Calculated properties

Q: What does HSE06 (partly with r2SCAN force constants) + T-matrix and Boltzmann transport give for Ir on the Si site in 4H-carborundum in P63mc (4H polytype, hexagonal (h) Si site, charge +1, no free-carrier scattering, 1e20 defects/cm³, averaged over directions) (remark: the same calculation in r2SCAN missed its lab check on dopants that give free carriers; the defect's scattering is probably a little low; from a small supercell, whose images affect the defect strongly)?
A: The lattice thermal conductivity at 300 K (free paths limited by boundaries to 20 nm) is 26.4 W/(m K), the lattice thermal conductivity at 300 K (free paths limited by boundaries to 100 nm) is 57.2 W/(m K) and the lattice thermal conductivity at 300 K (free paths limited by boundaries to 1000 nm) is 89.1 W/(m K).

Q: What does PBEsol (partly with r2SCAN force constants) + T-matrix and Boltzmann transport give for Fe on Al's site in alpha-Al2O3 in R-3c (charge +2, 3 unpaired electrons, no free-carrier scattering, 1e20 defects/cm³) (remark: the same calculation in r2SCAN missed its lab check on dopants that give free carriers; the defect's scattering is probably a little low; leaves out scattering by the defect's spin or reorientation)?
A: The lattice thermal conductivity at 300 K (perpendicular to c) is 30.9 W/(m K) and the lattice thermal conductivity at 300 K (along c) is 31.5 W/(m K).